Calculations on MgPt in No. 221 with DFT-r2SCAN yield a computed E_gap of 0.00 eV. Calculations on BC2N in P2221 with DFT-HSE06 yield a computed E_gap of 3.33 eV. Measurements on BC2N (phase not stated) find a band gap of 2.1 eV (indirect, high-resolution EELS). With DD-r²SCANH, we obtain for Li5NCl2 in No. 166 a computed E_gap of 4.36 eV. Calculations on ZnAl2SiP4 in No. 111 with HSE06 with spin-orbit coupling yield a computed E_gap of 1.84 eV. Calculations on Li3Ca2SbO6 in No. 12 with DFT-HSE06 yield a computed E_gap of 5.08 eV. With r²SCAN+D4, we obtain for TiSiAs4O14 in No. 5 a computed E_gap of 3.67 eV. With r²SCAN+rVV10, we obtain for Hf2In2CCl2 in No. 166 a computed E_gap of 0.00 eV. Calculations on LaScSe3 in No. 63 with DFT-HSE06 yield a computed E_gap of 0.85 eV. Calculations on uranyl fluoride in No. 166 with DFT-HSE06 yield a computed E_gap of 5.00 eV. Calculations on SnSbTe2Cl in No. 160 with an optimally tuned hybrid with spin-orbit coupling yield a computed E_gap of 0.66 eV. With DFT-HSE06, we obtain for ScGa3O3N2 in No. 194 a computed E_gap of 3.85 eV. Calculations on TlScTe2 in No. 194 with HSE06 with spin-orbit coupling yield a computed E_gap of 0.20 eV. With DFT-HSE06, we obtain for barium imide in No. 129 a computed E_gap of 2.46 eV. Calculations on LaCd2SbO6 in No. 8 with DFT-HSE06 yield a computed E_gap of 2.93 eV. With DFT-HSE06, we obtain for CaGa2Br5Cl in No. 62 a computed E_gap of 4.55 eV. With DFT-HSE06, we obtain for Ba3Bi2ZrO9 in P3c1 a computed E_gap of 1.48 eV. Calculations on LiMg4GaP4 in No. 12 with LAK yield a computed E_gap of 1.44 eV. Calculations on LiTaO2 in P63/mmc with DFT-HSE06 yield a computed E_gap of 2.68 eV. Calculations on cesium dithionate in No. 186 with DFT-HSE06 yield a computed E_gap of 6.96 eV. Calculations on pre-perovskite lead titanate with DFT-HSE06 yield a computed E_gap of 3.61 eV. With DFT-HSE06, we obtain for HgIn2S2 in No. 164 a computed E_gap of 1.25 eV. With DFT-HSE06, we obtain for tellurobismuthite (bismuth telluride) a computed E_gap of 0.75 eV. As measured, it has a band gap of 0.13 eV (tetradymite-type, 300 K). With DFT-PBEsol, we obtain for Ru2ZrGa in No. 225 a computed E_gap of 0.00 eV. Calculations on Ba2InO3Cl in No. 129 with DFT-r2SCAN yield a computed E_gap of 2.64 eV.